Calculated properties

## Na4 O8 Pt3 Rh1 in No. 12
HSE06 results
largest unsigned sphere-projected magnetic moment among rhodium sites: 0.53 μ_B

## Fe1 Rh1 Ti2 in No. 225
r2SCAN results
spectral reflectance R(λ) at 450 nm: 49 %
spectral reflectance R(λ) at 550 nm: 57 %
spectral reflectance R(λ) at 633 nm: 58 %
spectral reflectance R(λ) at 650 nm: 59 %

## NASICON-type AgZr2(PO4)3
r2SCAN results
in-plane electron effective mass m*ab: 6.4 m_e
c-axis electron effective mass: 3.3 m_e

## Ag1 Cu3 F12 Na4 in No. 204
r2SCAN+U results
sodium electric field gradient (Vzz): 0.51 ×10²¹ V/m²
asymmetry parameter η of the Na EFG tensor: 0.00
absolute value of the nuclear quadrupole coupling constant of sodium: 1.28 MHz
highest zero-field quadrupole resonance frequency of the Na nuclei: 0.638 MHz
silver electric field gradient (Vzz): 0.00 ×10²¹ V/m²
copper electric field gradient (Vzz): -16.1 ×10²¹ V/m²

## Ca1 Ga4 Li1 in No. 187
r2SCAN results
mean Bader atomic volume of lithium: 3.8 Å3
mean Bader atomic volume of calcium: 14.0 Å3
mean Bader atomic volume of gallium: 24.1 Å3

## Al1 Au1 Cu1 Pd1 in No. 216
r2SCAN results
mean Bader atomic volume of palladium: 18.4 Å3
mean Bader atomic volume of copper: 11.0 Å3
mean Bader atomic volume of gold: 21.5 Å3
mean Bader atomic volume of aluminum: 6.3 Å3

## Ce2 Li1 O2 S2 in No. 12
r2SCAN results
mean Bader atomic volume of lithium: 3.3 Å3
mean Bader atomic volume of cerium: 17.6 Å3
mean Bader atomic volume of oxygen: 13.0 Å3
mean Bader atomic volume of sulfur: 27.8 Å3

## La2ZnGa4Al3 in P-4m2
r2SCAN results
Im ε_inter at ħω = 0.5 eV: 53
Im ε_inter at ħω = 0.75 eV: 59
Im ε_inter at ħω = 1 eV: 43
Im ε_inter at ħω = 1.25 eV: 36
Im ε_inter at ħω = 1.5 eV: 33
Im ε_inter at ħω = 2 eV: 27